Calculated properties

atomic Br adlayer on Si-terminated Mo₃Si(110), 1.35 nm² cell by optB88-vdW//rev-vdW-DF2 (remark: not checked against measurements) → average formation energy per adsorbate with respect to Br₂ gas, 0.7 adsorbates/nm² -1.71 eV, average formation energy per adsorbate with respect to Br₂ gas, 3.0 adsorbates/nm² -1.73 eV, average formation energy per adsorbate with respect to Br₂ gas, 4.4 adsorbates/nm² -1.74 eV, average formation energy per adsorbate with respect to Br₂ gas, 5.9 adsorbates/nm² -1.76 eV, average formation energy per adsorbate with respect to Br₂ gas, 7.4 adsorbates/nm² -1.66 eV, average formation energy per adsorbate with respect to Br₂ gas, 8.9 adsorbates/nm² -1.50 eV
GaN [F-43m], O on N's site at the intrinsic stacking fault on (111), charge +1 by PBEsol on r²SCAN geometries (remark: not checked against measurements) → dopant segregation energy at the site closest to the fault plane, taken from the side of the polar fault with the lower dopant energy, negative values meaning segregation is favored 0.100 eV, dopant segregation energy at the most favorable site near the fault, taken from the side of the polar fault with the lower dopant energy, negative values meaning segregation is favored 0.002 eV
rutile SnO2 [P42/mnm], In on Sn's site next to interstitial H, in its lowest form at each charge by HSE06 (remark: the supercell may bias an open shell's anisotropy; not checked against measurements) → dΔE_f/dε for (001) in-plane biaxial strain (positive in tension), q = +1, ε_F = 0 at the VBM -115 meV/%, minimum ∂E_form/∂ε over orientations, uniaxial tension along [100] with lateral relaxation, charge state +1, Fermi level at E_v -48 meV/%, max ∂E_form/∂ε for [100] uniaxial stress, tension positive, maximum taken over orientations, charge state q = +1, ε_F = VBM 1 meV/%
SiO₂ (amorphous, surface OH: 4.1 nm⁻²), band of the bend of CH bonded to two C and Hf (mixed with the C-C stretch of CH bonded to two C and Hf; the 4th highest in wavenumber of 6 such; 2 modes per cell) at the reacting site after the step O-H* + O-Hf(C5H5)(NMe2)2* → (O)2Hf(C5H5)(NMe2)* + HNMe2 (earlier: HfCp(NMe2)3 binds at O-H and loses NMe2 as HNMe2), 1.5 nm² cell by r²SCAN+rVV10 (remark: one small patch, and a learned potential made the glass; the product may have lower forms) → assigned motion's contribution to the vibrational band 54 %
NiAl (nickel monoaluminide) [Pm3̄m], in tension along [111], other stresses relaxed by r2SCAN (remark: past the first instability in r2SCAN) → relative change in volume ΔV/V_0 under 30% tensile strain 15.6 %
gas-phase protolysis InCp + HCOOH → In(HCOO) + CpH by PBE0-D3(BJ)//ωB97X-D3(BJ) (remark: the same calculation in ωB97M-V missed its lab check on activation energies) → enthalpy barrier at 298 K with respect to the free reactants on the singlet potential energy surface 36.4 kJ mol⁻¹
SiFI* → SiI* + F* on the Si-terminated C54-TiSi₂(111) surface by r²SCAN+rVV10//rev-vdW-DF2 (remark: the same calculation in rev-vdW-DF2 missed its lab check) → activation energy from the adsorbed reactant 0.91 eV
the reaction cyclo[C(CCH2)CHCH(O)CHCHCH]* → cyclo[C(CCH)CHCH(O)CHCHCH]* + H* on Mo(111) by rev-vdW-DF2 → C-H bond length in the transition state (breaking bond) 1.50 Å, magnitude of the imaginary frequency at the transition state in the rigid-slab approximation 1061 1/cm, total net Bader charge of the adsorbed species in the TS geometry -2.54 e, zero-point vibrational energy correction to the forward reaction barrier -0.22 eV
Sc(CH3C(CH2)CH3)Cp2 adsorbed on Al/Sc-terminated Al3Sc(111) by rev-vdW-DF2 (remark: some starts fell apart, so it may be short-lived) → adsorbate net charge from Bader charge analysis 0.32 e, ΔWF on adsorption, 2.03 nm² per adsorbate -0.81 eV, highest harmonic vibrational frequency of the adsorbate 3153 1/cm
electron-impact dissociative attachment of AlClBr gas forming AlCl and Br⁻ by B2GP-PLYP-D3(BJ)//ωB97X-D3(BJ) (remark: not checked against measurements) → thermochemical reaction threshold ΔE(0 K) -0.89 eV
Al on the Ru site at the coincidence interface between RuAl(110) and N-terminated TiN(111), one antisite atom per 1.64 nm², matched at 13:21 surface cells, rotated by 11.3°, TiN strained by 1.7% and -1.2% by PBEsol (remark: the same calculation in r2SCAN missed its lab check; an idealized interface, with no sites tried inside the TiN) → change in work of separation per antisite atom from the Rice–Wang model, antisite on the RuAl fracture surface, negative for embrittlement 0.25 eV
fcc-Cu(111)/bcc-Ta(110) (4 ML)/fcc-Cu(111) junction, listed from the bottom up, matched at 14:10:14 surface cells, strained by up to 2.1%, each crystal's close-packed rows turned from the last one's by 9° then 9°, the two leads twinned by r2SCAN (remark: an idealized interface) → vertical distance between the facing atomic planes of Ta and the Cu below it 2.32 Å, minimum Cu-Ta distance between the bottom Cu layer and the Ta layer 2.52 Å
Ir₃Ta [Pm3̄m], (001) antiphase boundary, with a shift of 1/2[110] by PBEsol on r²SCAN geometries (remark: the same calculation in r2SCAN missed its lab check) → fault energy per unit area 649 mJ/m²
bond scission of adsorbed CH₃NC(CH)O that gives CH₃NC(C)O* and H* on ruthenium (101̄1) by harmonic transition-state theory on rev-vdW-DF2 (remark: this method missed its lab check on barriers) → log10(k_1/s⁻¹), forward step, T = 200 °C 9.6, log10(k_1/s⁻¹), forward step, T = 300 °C 10.3, log10(k_1/s⁻¹), forward step, T = 400 °C 10.8, log10 of the backward rate constant in site⁻¹ s⁻¹ at 300 °C and unit coverages 5.2
oxygen vacancy in amorphous Ga–Zn–O (Ga:Zn = 2:1), mean over 9 sites with 3 Ga around the O site, Fermi level at the conduction band minimum, against ½O2 by HSE06 (remark: a learned potential made the glass; not checked against measurements) → E_f (q = +2) 5.11 eV
amorphous InGaZnO_x (In/Ga/Zn molar ratio 1/2/1), O atom (bonded to 1 In and 2 Ga; 2.67 Å from the defect) at an O vacancy holding one H (charge -1; as H on metal; the missing O was bonded to 1 In, 2 Ga and 1 Zn; nearest metals Ga at 1.6 Å, In at 1.8 Å, Ga at 2.1 Å, Zn at 2.6 Å and Zn at 3.6 Å) by LAK on r²SCAN geometries (remark: such values missed their lab check; a learned potential made the glass; metals trap two of the electrons, and in HSE06 such forms are almost never as stable as charge +1) → ¹⁷O C_Q 5.64 MHz